Computed values

## Ga2 Ni3 Sc1 (P6_3/mmc)
DFT (r2SCAN) results
ħω_p: 4.5 eV
rms Fermi velocity: 0.46 ×10⁶ m/s
total DOS at the Fermi level (both spins): 0.48 per eV per atom
λ_e-ph: 0.22
electron–phonon transport coupling constant λ_tr: 0.23
phonon energy at which the cumulative transport electron-phonon coupling reaches half its total: 18 meV

## Ag1 In3 Rh2 Y3 (P-62m)
DFT (r2SCAN) results
TCR at 300 K: 0.35 % per K
volume resistivity at 77 K: 6.7 μΩ cm
300 K resistivity of a 8 nm line along the most conductive of the three axes: 27 μΩ cm
current-weighted average electron MFP ⟨ℓ⟩ at 300 K: 5.0 nm
Drude scattering time τ at 300 K: 8.4 fs
electronic part of the thermal conductivity at 300 K derived from the electrical resistivity via the W–F law: 22 W/mK

## PbFCl-type BaClF, p-type carriers
HSE06 + spin-orbit coupling results
Seebeck coefficient at 600 K and a carrier concentration of 1e+18 cm⁻³: 783 μV/K
Seebeck coefficient at 600 K and a carrier concentration of 1e+19 cm⁻³: 585 μV/K
Seebeck coefficient at 600 K and a carrier concentration of 1e+20 cm⁻³: 389 μV/K
Seebeck coefficient at 600 K and a carrier concentration of 1e+21 cm⁻³: 206 μV/K

## Se4 Sr5 Te1 (I4/m)
r²SCAN+rVV10 results
remark: without LO-TO splitting
highest Γ-point phonon frequency: 173 cm⁻¹